Q: What does r²SCAN give for a disordered solid solution of SrRu1.5Sb0.5O6 in #162?
A: The mixing energy is 7.2 meV/atom, the interaction parameter is 0.173 eV per shared site, the net spin moment is 0.00 μB/atom and the volume above Vegard's law is 0.2 %.

Q: What does r²SCAN give for a disordered solid solution of Ir0.25Ti0.75O2 in #136?
A: The mixing energy is 32.9 meV/atom, the interaction parameter is 0.527 eV per shared site and the net spin moment is 0.02 μB/atom.

Q: What does r²SCAN give for a disordered solid solution of Ge0.75Ir0.25O2 in #136?
A: The mixing energy is 35.6 meV/atom, the interaction parameter is 0.570 eV per shared site and the net spin moment is 0.05 μB/atom.

Q: What does r²SCAN give for a disordered solid solution of Gd0.75La1.25Sn2O7 in #227?
A: The mixing energy is 1.0 meV/atom, the interaction parameter is 0.024 eV per shared site and the net spin moment is 0.00 μB/atom.